## Bi2Te3, sheet
LDA results
conduction band minimum below the vacuum level: 4.69 eV

## GeO2 (germanium(IV) oxide) (space group I4_1/amd, #141)
PBEsol results
mass per unit volume: 5.508 g/cc
average distance from each atom to its closest neighbor: 1.878 Å
a-axis lattice constant: 3.722 Å
cell length c: 9.107 Å
mean bond length between the Ge site and its 6 nearest neighbours: 1.895 Å
lab value: GeO2 (phase not stated): density 4.228 g/cm³ (given as specific gravity)

## MnIn4 (space group Im-3m, #229)
LDA results
net magnetization: 0.00 Bohr magnetons per atom

## In3P2As (space group P3m1, #156)
GFN1-xTB (tight binding) results
elastic stiffness coefficient c44: 17.96 GPa
Poisson's ratio (Voigt–Reuss–Hill average): 0.349
empirical Vickers hardness estimate: 3.169 GPa
longitudinal sound velocity v_l (polycrystalline): 4.280 km/s
v_t (polycrystal): 2.063 km/s
Θ_D (elastic): 230.1 K

## CdHgZnTe3 (space group P3m1, #156), (0001) in-plane biaxial strain of -3.6%
PBEsol results
a-axis lattice constant: 4.332 Å
cell length c: 11.35 Å
mass per unit volume: 6.856 g/cc
average distance from each atom to its closest neighbor: 2.690 Å
d_min(Zn–first shell): 2.616 Å
maximum first-shell bond length around zinc: 2.642 Å

## BaMnO2 (space group R-3m)
PET-OMat-S (machine-learned potential) results
elastic stiffness coefficient c11: 115.8 GPa
elastic stiffness coefficient c12: 97.88 GPa
elastic stiffness coefficient c13: 58.48 GPa
elastic stiffness coefficient c33: 179.9 GPa
elastic stiffness coefficient c44: 37.66 GPa

## HfSSe (space group P-3m1), at 4 GPa
PET-OMat-S+D3(BJ) (machine-learned potential) results
lowest zone-centre optic mode frequency (negative when imaginary): 36.63 cm-1

## Hf2ZrNb2N5 (space group R3m, #160), +3.6% uniaxial deformation along [11-20]
PBEsol results
volume per atom: 11.2 A^3/atom

## B11 TiAg (space group P4/nmm), +1.6% biaxial strain in the (110) plane, other dimensions held
r²SCAN results
average distance from each atom to its closest neighbor: 2.862 Å
d_min(Ag–first shell): 2.924 Å
maximum first-shell bond length around silver: 2.979 Å

## Pb2NbZrO6 (space group P4/mmm, #123)
r²SCAN results
ΔH_f: -2.40 eV per atom

## TiVO4 (space group I-4m2, #119), at p = 8 GPa
LDA results
net magnetization: 0.14 Bohr magnetons per atom

## Ga2AlBAs4 (space group Pmm2, #25)
rVV10 results
ΔH_f: 0.32 eV per atom